Simulation summary

wurtzite GaN, Cu_Ga, charge 0, spin 1, about Cs symmetry, nucleus: Ga with 4 N at 1.94 to 1.95 Å, 3.23 Å from the atom with the most spin, mean of 2 alike by PBEsol on HSE06 geometries (remark: the isotropic part lacks core polarization) => A_iso(⁶⁹Ga) -19.1 MHz, axial hyperfine coupling constant b of ⁶⁹Ga (with A∥ = a + 2b) -0.89 MHz
InGaZnO4 in P2/m, interstitial F next to interstitial F, Ga and Zn ordered in rows, charge -1, spin 1/2, about Cs symmetry, nucleus: Ga with 1 F at 1.89 Å and 5 O at 1.91 to 2.11 Å, 1.91 Å from the atom with the most spin, mean of 2 alike by r2SCAN on HSE06 geometries (remark: this charge is never the stable one; the isotropic part lacks core polarization; in a test radical the isotropic part was over 25% off the all-electron value) => A_iso(⁶⁹Ga) -70.6 MHz, axial hyperfine coupling constant b of ⁶⁹Ga (with A∥ = a + 2b) -0.41 MHz
β-Ga2O3 in C2/m, interstitial C, charge +3, spin 1/2, about Cs symmetry, nucleus: Ga with 4 O at 1.79 to 1.96 Å, 2.68 Å from the atom with the most spin by PBEsol on HSE06 geometries (remark: this charge is never the stable one; the isotropic part lacks core polarization) => A_iso(⁶⁹Ga) 226 MHz, axial hyperfine coupling constant b of ⁶⁹Ga (with A∥ = a + 2b) 7.00 MHz
zinc-blende GaAs in F-43m, P on Ga's site, charge +1, spin 1/2, about C3v symmetry, nucleus: Ga with 4 As at 2.45 to 2.46 Å, 6.16 Å from the atom with the most spin, mean of 6 alike by DD-PBE0 on HSE06 geometries (remark: the isotropic part lacks core polarization) => A_iso(⁶⁹Ga) 51.1 MHz, axial hyperfine coupling constant b of ⁶⁹Ga (with A∥ = a + 2b) 1.39 MHz
zinc-blende GaP in F-43m, interstitial Ga, charge 0, spin 1/2, about Cs symmetry, nucleus: Ga with 3 P at 2.30 to 2.43 Å and 1 Ga at 2.67 Å, part of the defect and with the most spin by DD-PBE0 on HSE06 geometries (remark: this charge is never the stable one; the state is in doubt; the isotropic part lacks core polarization) => A_iso(⁶⁹Ga) 1612 MHz, axial hyperfine coupling constant b of ⁶⁹Ga (with A∥ = a + 2b) 74.0 MHz